First-principles data

An O atom (bonded to 1 In, 1 Ga and 2 Zn; 3.47 Å from the defect) at interstitial H (charge +1; as a hydroxyl; nearest metals Zn at 2.3 Å, In at 2.5 Å, Zn at 2.6 Å, Ga at 2.6 Å and Zn at 2.8 Å) in amorphous InGaZnO4 was studied in HSE06 on r²SCAN geometries (remark: such values missed their lab check; a learned potential made the glass), where its C_Q (e²qQ/h) of ¹⁷O equals 3.87 MHz.
An O atom (bonded to 1 In, 1 Ga and 2 Zn at 1.90 to 2.30 Å) in amorphous In-Ga-Zn oxide (In:Ga:Zn = 1:1:2) (defect-free, quenched sample 6) was studied in LAK on r²SCAN geometries (remark: such values missed their lab check; a learned potential made the glass), where its C_Q (e²qQ/h) of ¹⁷O equals 3.85 MHz.
Within HSE06 on r²SCAN geometries, an O atom (bonded to 2 In and 1 Ga at 2.02 to 2.07 Å) in amorphous In-Ga mixed oxide with a molar In-to-Ga ratio of 1:2 (quenched sample no. 1, free of defects) (remark: such values missed their lab check; a learned potential made the glass) is found to have a C_Q (e²qQ/h) of ¹⁷O of 5.63 MHz.
Within r²SCAN, an O atom (bonded to 2 In and 1 Ga; 3.95 Å from the defect) at interstitial H (charge -1; as H on metal; nearest metals In at 1.7 Å, In at 2.2 Å, Zn at 2.3 Å, Zn at 3.4 Å and In at 3.5 Å) in non-crystalline In–Ga–Zn oxide with [In]:[Ga]:[Zn] = 10:1:1 (remark: such values missed their lab check; a learned potential made the glass; usually not the lowest form at this charge; includes a lasting rearrangement of the glass) is found to have a C_Q (e²qQ/h) of ¹⁷O of 3.58 MHz and an asymmetry parameter η of the electric field gradient tensor of 0.63.
Within HSE06 on r²SCAN geometries, an O atom (bonded to 3 In and 1 Ga; 2.99 Å from the defect) at an O vacancy (charge 0; the missing O was bonded to 3 In and 1 Zn; nearest metals Zn at 1.7 Å, In at 2.1 Å, In at 2.1 Å, In at 2.6 Å and In at 3.5 Å) in non-crystalline In–Ga–Zn oxide with [In]:[Ga]:[Zn] = 2:1:1 (remark: such values missed their lab check; a learned potential made the glass) is found to have a C_Q (e²qQ/h) of ¹⁷O of -2.73 MHz.
An O atom (bonded to 3 In and 1 Zn at 2.10 to 2.23 Å) in amorphous In-Zn oxide (In:Zn = 2:1) (defect-free, quenched sample 2) was studied in r²SCAN with semicore states (remark: such values missed their lab check; a learned potential made the glass), where its C_Q (e²qQ/h) of ¹⁷O equals 3.00 MHz.
An O atom (bonded to 2 Ga and 1 Zn; 3.23 Å from the defect) at interstitial H (charge -1; as a hydroxyl; nearest metals Zn at 2.4 Å, Zn at 2.5 Å, Ga at 2.5 Å, Zn at 2.8 Å and In at 3.1 Å) in non-crystalline In–Ga–Zn oxide with [In]:[Ga]:[Zn] = 1:3:2 was studied in LAK on r²SCAN geometries (remark: such values missed their lab check; a learned potential made the glass; metals trap two of the electrons, and in HSE06 such forms are almost never as stable as charge +1; includes a lasting rearrangement of the glass), where its C_Q (e²qQ/h) of ¹⁷O equals -4.00 MHz.
An O atom (bonded to 2 In, 1 Ga and 1 Zn; 2.88 Å from the defect) at an O vacancy holding one H (charge -1; as H on metal; the missing O was bonded to 1 Ga and 3 Zn; nearest metals Zn at 1.7 Å, Zn at 1.8 Å, Zn at 2.3 Å, Ga at 2.8 Å and In at 3.5 Å) in amorphous In-Ga-Zn oxide (In:Ga:Zn = 1:2:1) was studied in LAK on r²SCAN geometries (remark: such values missed their lab check; a learned potential made the glass; metals trap two of the electrons, and in HSE06 such forms are almost never as stable as charge +1; the sign means little, as η is near 1), where its C_Q (e²qQ/h) of ¹⁷O equals -2.39 MHz.